Relaxed structures from a DFT study of CH3 adsorbed on Si-terminated NbSi2(10-12) precovered with 13.7 Si per nm²

They can include metastable forms and reference structures, such as a clean host or a free molecule. Learned potentials proposed many of the starting structures, and made any amorphous part.

A slab (CH3Nb27Si81), relaxed in rev-vdW-DF2 with the first 45 atoms held:
112
Lattice="14.3393 0 0 -4.658 10.7008 0 0 0 25" pbc="T T F"
Si 10.837 1.617 6
Si 6.56 2.243 6.037
Si -0.275 5.184 6
Si 9.787 5.81 6.037
Si 2.952 8.751 6
Si -1.325 9.377 6.037
Si 13.782 0.504 6.487
Si 2.67 4.071 6.487
Si 5.897 7.638 6.487
Nb 8.364 0.541 6.881
Si 4.105 1.081 6.863
Nb 11.592 4.108 6.881
Si 7.332 4.648 6.863
Nb 0.479 7.674 6.881
Si 10.559 8.215 6.863
Nb 0.284 2.986 7.313
Nb 3.511 6.553 7.313
Nb 6.738 10.12 7.313
Nb 1.702 0.082 7.744
Nb 4.929 3.648 7.744
Nb 8.156 7.215 7.744
Si 9.119 3.031 7.763
Si -1.993 6.598 7.763
Si 1.234 10.165 7.763
Si 12.238 1.901 8.138
Si 1.126 5.468 8.138
Si 4.353 9.035 8.138
Si 6.803 2.023 8.588
Si 2.526 2.649 8.626
Si 10.03 5.59 8.588
Si 5.753 6.216 8.626
Si -1.082 9.157 8.588
Si 8.981 9.783 8.626
Si 9.748 0.911 9.076
Si -1.364 4.478 9.076
Si 1.863 8.045 9.076
Nb 4.331 0.947 9.47
Si 0.071 1.487 9.451
Nb 7.558 4.514 9.47
Si 3.298 5.054 9.451
Nb 10.785 8.081 9.47
Si 6.525 8.621 9.451
Nb 10.589 3.393 9.901
Nb -0.523 6.96 9.901
Nb 2.704 10.526 9.901
Si 5.082 3.431 10.313
Nb 0.885 4.065 10.344
Si 8.326 7.017 10.325
Nb 4.111 7.626 10.304
Si -2.803 10.547 10.323
Nb 11.992 0.479 10.371
Si 8.209 2.299 10.672
Si 11.466 5.837 10.718
Si 0.32 9.423 10.711
Si 5.937 5.969 11.132
Si 2.78 2.434 11.172
Si 12.852 3.035 11.151
Si 1.728 6.644 11.171
Si 9.23 9.563 11.179
Si 4.944 10.194 11.157
Si 9.023 4.881 11.588
Si 5.718 1.348 11.668
Si -2.12 8.411 11.668
Nb 3.519 4.943 12.043
Nb 0.333 1.327 12.106
Si 10.365 1.932 12.084
Si -0.739 5.486 12.121
Nb 6.74 8.479 12.122
Si 2.546 9.031 12.151
Nb 3.344 0.237 12.432
Nb 6.574 3.807 12.416
Nb 9.778 7.348 12.518
Nb 7.961 0.934 12.871
Si 1.206 3.768 12.879
Si 4.301 7.464 12.894
Nb 11.203 4.424 12.956
Si 7.482 6.146 13.046
Nb 0.106 8.026 12.959
Si 11.926 0.148 13.136
Si 4.277 2.691 13.258
Si -3.579 9.701 13.348
Si 12.804 2.459 13.524
Si 1.057 10.401 13.546
Si 8.844 3.348 13.569
Si 1.71 6.012 13.703
Si -2.209 6.769 13.748
Si 4.897 9.816 13.742
Si 1.668 1.9 14.424
Si 8.407 8.734 14.359
Si 4.245 5.62 14.481
Si 14.004 0.392 14.742
Si 6.123 7.496 14.699
Si -1.516 9.772 14.742
Si 9.229 6.163 14.882
Si 6.837 4.977 15.03
Si 3.927 1.329 15.225
Si 8.901 1.727 15.316
Si 0.803 4.112 15.268
Si -1.681 3.897 15.403
Si 1.325 7.796 15.35
Si 6.718 0.802 15.468
Si 10.934 0.52 15.589
Si 10.137 4.058 15.566
Si -1.08 7.66 15.661
Si 5.129 9.172 16.087
Si 2.4 5.736 16.151
Si 2.732 9.426 16.4
Si 12.877 1.658 16.465
C 2.36 9.298 18.255
H 1.299 9.516 18.446
H 2.584 8.289 18.63
H 2.973 10.022 18.813

A slab (CH3Nb27Si81), relaxed in rev-vdW-DF2 with the first 45 atoms held:
112
Lattice="14.3393 0 0 -4.658 10.7008 0 0 0 25" pbc="T T F"
Si 10.837 1.617 6
Si 6.56 2.243 6.037
Si -0.275 5.184 6
Si 9.787 5.81 6.037
Si 2.952 8.751 6
Si -1.325 9.377 6.037
Si 13.782 0.504 6.487
Si 2.67 4.071 6.487
Si 5.897 7.638 6.487
Nb 8.364 0.541 6.881
Si 4.105 1.081 6.863
Nb 11.592 4.108 6.881
Si 7.332 4.648 6.863
Nb 0.479 7.674 6.881
Si 10.559 8.215 6.863
Nb 0.284 2.986 7.313
Nb 3.511 6.553 7.313
Nb 6.738 10.12 7.313
Nb 1.702 0.082 7.744
Nb 4.929 3.648 7.744
Nb 8.156 7.215 7.744
Si 9.119 3.031 7.763
Si -1.993 6.598 7.763
Si 1.234 10.165 7.763
Si 12.238 1.901 8.138
Si 1.126 5.468 8.138
Si 4.353 9.035 8.138
Si 6.803 2.023 8.588
Si 2.526 2.649 8.626
Si 10.03 5.59 8.588
Si 5.753 6.216 8.626
Si -1.082 9.157 8.588
Si 8.981 9.783 8.626
Si 9.748 0.911 9.076
Si -1.364 4.478 9.076
Si 1.863 8.045 9.076
Nb 4.331 0.947 9.47
Si 0.071 1.487 9.451
Nb 7.558 4.514 9.47
Si 3.298 5.054 9.451
Nb 10.785 8.081 9.47
Si 6.525 8.621 9.451
Nb 10.589 3.393 9.901
Nb -0.523 6.96 9.901
Nb 2.704 10.526 9.901
Nb 12.004 0.479 10.318
Si 5.081 3.427 10.307
Nb 0.889 4.068 10.344
Si 8.324 7.015 10.331
Nb 4.115 7.635 10.323
Si -2.805 10.55 10.316
Si 8.213 2.272 10.702
Si 11.463 5.839 10.706
Si 0.314 9.425 10.7
Si 12.857 3.046 11.1
Si 5.943 5.979 11.145
Si 2.793 2.441 11.173
Si 1.728 6.642 11.161
Si 9.243 9.544 11.174
Si 4.933 10.17 11.195
Si 9.004 4.888 11.608
Si -2.135 8.407 11.649
Si 5.752 1.337 11.673
Nb 0.324 1.324 12.127
Si 10.426 1.882 12.134
Nb 3.538 4.961 12.067
Si -0.746 5.505 12.118
Si 2.491 9.043 12.109
Nb 6.744 8.501 12.179
Nb 3.333 0.233 12.42
Nb 6.581 3.788 12.401
Nb 9.77 7.339 12.51
Si 12.243 0.221 12.895
Si 1.245 3.773 12.875
Si 4.217 7.489 12.922
Nb 0.08 8.032 12.916
Nb 8.002 0.847 12.964
Nb 11.199 4.441 12.954
Si 7.464 6.153 13.096
Si 4.28 2.691 13.255
Si -3.539 9.659 13.352
Si 12.83 2.584 13.454
Si 8.844 3.295 13.533
Si 1 10.433 13.563
Si 1.699 6.028 13.668
Si -2.222 6.805 13.75
Si 5.429 10.271 13.893
Si 8.479 8.661 14.386
Si 1.532 1.953 14.482
Si 4.353 5.618 14.533
Si 5.973 7.709 14.623
Si 13.978 0.299 14.747
Si -1.525 9.763 14.744
Si 6.75 4.749 14.931
Si 3.764 1.352 15.206
Si 8.761 6.259 15.189
Si 1.445 7.866 15.201
Si 3.271 9.488 15.208
Si 0.762 4.2 15.258
Si 12.579 3.978 15.376
Si 6.664 0.743 15.544
Si 8.748 1.91 15.498
Si 9.999 4.183 15.509
Si -0.99 7.67 15.635
Si 10.597 0.527 16.03
Si 2.444 5.818 16.132
Si 12.664 1.682 16.224
Si 5.177 9.004 16.534
C 13.482 1.663 17.93
H 0.138 2.131 17.884
H 13.595 0.629 18.288
H 12.864 2.223 18.647

A slab (CH3Nb27Si81), relaxed in rev-vdW-DF2 with the first 45 atoms held:
112
Lattice="14.3393 0 0 -4.658 10.7008 0 0 0 25" pbc="T T F"
Si 10.837 1.617 6
Si 6.56 2.243 6.037
Si -0.275 5.184 6
Si 9.787 5.81 6.037
Si 2.952 8.751 6
Si -1.325 9.377 6.037
Si 13.782 0.504 6.487
Si 2.67 4.071 6.487
Si 5.897 7.638 6.487
Nb 8.364 0.541 6.881
Si 4.105 1.081 6.863
Nb 11.592 4.108 6.881
Si 7.332 4.648 6.863
Nb 0.479 7.674 6.881
Si 10.559 8.215 6.863
Nb 0.284 2.986 7.313
Nb 3.511 6.553 7.313
Nb 6.738 10.12 7.313
Nb 1.702 0.082 7.744
Nb 4.929 3.648 7.744
Nb 8.156 7.215 7.744
Si 9.119 3.031 7.763
Si -1.993 6.598 7.763
Si 1.234 10.165 7.763
Si 12.238 1.901 8.138
Si 1.126 5.468 8.138
Si 4.353 9.035 8.138
Si 6.803 2.023 8.588
Si 2.526 2.649 8.626
Si 10.03 5.59 8.588
Si 5.753 6.216 8.626
Si -1.082 9.157 8.588
Si 8.981 9.783 8.626
Si 9.748 0.911 9.076
Si -1.364 4.478 9.076
Si 1.863 8.045 9.076
Nb 4.331 0.947 9.47
Si 0.071 1.487 9.451
Nb 7.558 4.514 9.47
Si 3.298 5.054 9.451
Nb 10.785 8.081 9.47
Si 6.525 8.621 9.451
Nb 10.589 3.393 9.901
Nb -0.523 6.96 9.901
Nb 2.704 10.526 9.901
Nb 12 0.48 10.321
Si 5.085 3.429 10.311
Si 8.326 7.008 10.328
Nb 4.114 7.638 10.336
Si -2.806 10.55 10.318
Nb 0.89 4.065 10.366
Si 8.216 2.275 10.7
Si 11.456 5.84 10.701
Si 0.313 9.426 10.698
Si 5.943 5.973 11.145
Si 1.732 6.644 11.117
Si 2.803 2.436 11.16
Si 12.858 3.054 11.156
Si 9.243 9.544 11.172
Si 4.932 10.165 11.187
Si 9.011 4.882 11.611
Si 5.754 1.337 11.666
Si -2.145 8.414 11.654
Nb 0.313 1.32 12.125
Si 10.418 1.897 12.11
Nb 3.544 4.954 12.07
Si -0.755 5.505 12.108
Si 2.477 9.049 12.093
Nb 6.743 8.484 12.162
Nb 3.328 0.237 12.428
Nb 6.589 3.786 12.408
Nb 9.769 7.339 12.508
Si 12.235 0.187 12.889
Si 1.287 3.706 12.921
Nb 11.213 4.427 12.931
Nb 0.073 8.042 12.918
Nb 7.997 0.855 12.961
Si 4.198 7.474 12.951
Si 7.481 6.148 13.091
Si 4.289 2.683 13.258
Si -3.551 9.671 13.373
Si 8.863 3.296 13.54
Si 1.61 6.033 13.48
Si 12.78 2.492 13.568
Si 0.994 10.445 13.562
Si -2.24 6.791 13.746
Si 5.362 10.153 13.818
Si 8.486 8.68 14.377
Si 1.572 1.88 14.486
Si 4.435 5.562 14.514
Si 6.013 7.659 14.614
Si 13.962 0.334 14.787
Si -1.526 9.742 14.754
Si 6.792 4.754 14.955
Si 3.812 1.322 15.209
Si 8.821 6.272 15.17
Si 1.501 7.8 15.167
Si 3.281 9.484 15.166
Si 0.787 4.13 15.28
Si -1.728 4.006 15.396
Si 6.7 0.746 15.542
Si 8.794 1.915 15.501
Si 10.06 4.186 15.508
Si -0.969 7.636 15.612
Si 10.761 0.621 15.82
Si 2.494 5.747 15.986
Si 12.806 1.726 16.386
Si 5.286 9.131 16.396
C 2.843 5.749 17.846
H 3.311 4.797 18.138
H 3.53 6.574 18.086
H 1.911 5.88 18.414

A slab (Nb27Si81), relaxed in rev-vdW-DF2 with the first 45 atoms held:
108
Lattice="14.3393 0 0 -4.658 10.7008 0 0 0 25" pbc="T T F"
Si 10.837 1.617 6
Si 6.56 2.243 6.037
Si -0.275 5.184 6
Si 9.787 5.81 6.037
Si 2.952 8.751 6
Si -1.325 9.377 6.037
Si 13.782 0.504 6.487
Si 2.67 4.071 6.487
Si 5.897 7.638 6.487
Nb 8.364 0.541 6.881
Si 4.105 1.081 6.863
Nb 11.592 4.108 6.881
Si 7.332 4.648 6.863
Nb 0.479 7.674 6.881
Si 10.559 8.215 6.863
Nb 0.284 2.986 7.313
Nb 3.511 6.553 7.313
Nb 6.738 10.12 7.313
Nb 1.702 0.082 7.744
Nb 4.929 3.648 7.744
Nb 8.156 7.215 7.744
Si 9.119 3.031 7.763
Si -1.993 6.598 7.763
Si 1.234 10.165 7.763
Si 12.238 1.901 8.138
Si 1.126 5.468 8.138
Si 4.353 9.035 8.138
Si 6.803 2.023 8.588
Si 2.526 2.649 8.626
Si 10.03 5.59 8.588
Si 5.753 6.216 8.626
Si -1.082 9.157 8.588
Si 8.981 9.783 8.626
Si 9.748 0.911 9.076
Si -1.364 4.478 9.076
Si 1.863 8.045 9.076
Nb 4.331 0.947 9.47
Si 0.071 1.487 9.451
Nb 7.558 4.514 9.47
Si 3.298 5.054 9.451
Nb 10.785 8.081 9.47
Si 6.525 8.621 9.451
Nb 10.589 3.393 9.901
Nb -0.523 6.96 9.901
Nb 2.704 10.526 9.901
Nb 11.999 0.48 10.322
Si 5.08 3.425 10.312
Nb 0.887 4.065 10.345
Si 8.32 7.015 10.332
Nb 4.114 7.632 10.312
Si -2.805 10.546 10.328
Si 8.214 2.294 10.672
Si 11.463 5.838 10.71
Si 0.321 9.421 10.713
Si 5.931 5.969 11.137
Si 2.781 2.432 11.177
Si 12.854 3.053 11.157
Si 1.728 6.656 11.18
Si 9.235 9.549 11.175
Si 4.941 10.187 11.169
Si 9.01 4.89 11.599
Si 5.719 1.335 11.671
Si -2.133 8.408 11.667
Nb 0.307 1.317 12.11
Si 10.399 1.91 12.107
Nb 3.521 4.946 12.058
Si -0.743 5.491 12.122
Nb 6.741 8.482 12.15
Si 2.547 9.039 12.169
Nb 6.582 3.793 12.403
Nb 3.339 0.236 12.45
Nb 9.762 7.343 12.523
Si 12.12 0.19 12.926
Nb 7.978 0.944 12.871
Si 1.204 3.756 12.889
Nb 11.202 4.428 12.933
Si 4.243 7.485 12.908
Nb 0.08 8.018 12.945
Si 7.453 6.145 13.066
Si 4.278 2.695 13.261
Si -3.571 9.684 13.357
Si 12.77 2.476 13.561
Si 8.848 3.336 13.556
Si 1.071 10.374 13.562
Si 1.675 6.011 13.709
Si -2.226 6.773 13.743
Si 5.216 10.178 13.807
Si 1.666 1.843 14.426
Si 8.428 8.708 14.388
Si 4.225 5.638 14.51
Si 5.979 7.618 14.646
Si 13.959 0.358 14.75
Si -1.521 9.762 14.765
Si 6.749 4.88 14.972
Si 8.956 6.252 15.038
Si 4.014 1.299 15.226
Si 0.785 4.086 15.28
Si 8.815 1.78 15.383
Si 12.591 3.976 15.397
Si 1.302 7.832 15.367
Si 6.709 0.705 15.48
Si 10.047 4.147 15.537
Si -1.089 7.633 15.657
Si 10.74 0.5 15.92
Si 2.362 5.758 16.148
Si 4.897 9.188 16.1
Si 12.8 1.687 16.392
Si 2.561 9.381 16.661
